Simulation summary

Task: estimate the r²SCAN result for AlTa6C3S6 [C2/m].
Answer: DOS(EF) 0.25 per eV per atom

Task: estimate the r²SCAN result for Ba2Pt6SiAs [R-3m].
Answer: DOS(EF) 0.38 per eV per atom

Q: What does r²SCAN give for ZrTa3N6 [P21/m]?
A: The DOS(EF) is 0.17 per eV per atom.

Q: What does r2SCAN+rVV10 give for La5In2Bi2 [Cmce]?
A: The DOS(EF) is 0.70 per eV per atom.